Simulation summary

* Ca$_{8}$RhAu$_{2}$ [C2/m, monoclinic]: r²SCAN states at the Fermi level per eV per atom of its element (Ca 3d) 0.55, states at the Fermi level per eV per atom of its element (Rh 4d) 0.14, states at the Fermi level per eV per atom of its element (Au 5d) 0.031
* Ca4CuIn3 [P4/mmm]: r²SCAN mean Bader basin volume (Ca) 15.4 Å³, mean Bader basin volume (Cu) 32.0 Å³, mean Bader basin volume (In) 40.1 Å³
* Co4Al5Si [C2/m]: r²SCAN wavelength (dip in reflectance) 420 nm, reflectance (dip in reflectance) 29 %
* Eu$_{6}$SbO$_{12}$ [R$\bar{3}$, rhombohedral]: r²SCAN states at Fermi level with spin-orbit coupling 0.51 per eV per atom
* K2PtAs2Se6 [P-3]: r²SCAN+rVV10 electron mass (in the ab plane) 0.77 m_e, electron mass (along c) 4.4 m_e
* AgCu$_{2}$SbTe$_{4}$ [I$\bar{4}$2m, tetragonal]: r²SCAN+rVV10 elastic constant (C11) 67.2 GPa, elastic constant (C12) 46.6 GPa, elastic constant (C13) 45.2 GPa, elastic constant (C33) 68.1 GPa, elastic constant (C44) 23.9 GPa, elastic constant (C66) 26.2 GPa
* Ti$_{3}$Fe$_{2}$Rh [P4/mmm, tetragonal]: r²SCAN electrons per atom (filled shells, Ti 3d) 2.9, band centre from the Fermi level (filled shells, Ti 3d) -2.34 eV, electrons per atom (filled shells, Fe 3d) 6.9, band centre from the Fermi level (filled shells, Fe 3d) -2.05 eV, electrons per atom (filled shells, Rh 4d) 8.3, band centre from the Fermi level (filled shells, Rh 4d) -3.56 eV
* Ca$_{2}$PtZn$_{2}$ [C2/m, monoclinic]: r²SCAN absorption of a small sphere in water (400 to 700 nm) 26 μm²/μm³, absorption of a small sphere in water (700 to 1350 nm) 6.4 μm²/μm³
* BaMn$_{2}$V$_{2}$O$_{8}$ [R$\bar{3}$, rhombohedral]: r²SCAN+U shifted to the HSE06 gap onset of direct absorption at 1 per μm 3.50 eV, calculated onset above band gap 0.02 eV, onset of direct absorption at 10 per μm 3.80 eV, direct absorption at 589 nm 0.00 per μm, efficiency of an ideal solar cell 0.5 μm thick by direct absorption 1.3 %
* CoIn2 [P-1]: r²SCAN Curie Weiss temperature 541 K
* Ag [Im-3m]: r²SCAN absorption of a small sphere in water (400 to 700 nm) 55 μm²/μm³, absorption of a small sphere in water (700 to 1350 nm) 0.36 μm²/μm³
* RbTlCu$_{2}$I$_{4}$ [I222, orthorhombic]: r²SCAN+rVV10 shifted to the HSE06 gap refractive index at long wavelengths 2.10, electronic permittivity 4.43, refractive index at 589 nm 2.21, birefringence at long wavelengths 0.063, birefringence at 589 nm 0.051, Abbe number 14